Computed values

Compound  System  Method  Remark  Hirshfeld moment of Fe [μB]  Net spin moment [μB]
one Fe atom on free-standing graphene with a divacancy whose 4 rim atoms are replaced by N and O in turn  where it lands  r2SCAN+rVV10  the spin state depends on the k-mesh  1.68  2
one Fe atom on a perfect InSe monolayer without a substrate  at the site where it adsorbs  r2SCAN+rVV10  the spin state depends on the k-mesh  2.93  4